| formula | space group | case | functional | remark | Voronoi spin population of the atom [electrons] |
|---|---|---|---|---|---|
| monoclinic HfO2 | P21/c | S on O's site next to Zr on Hf's site, charge +1, spin 1/2, on the O site with 3 Hf at a mean 2.08 Å, about C1 symmetry, nucleus: Hf with 6 O at 2.06 to 2.18 Å and 1 S at 2.44 Å, 2.44 Å from the atom with the most spin | r²SCAN on HSE06 geometries | this charge is never the stable one | -0.003 |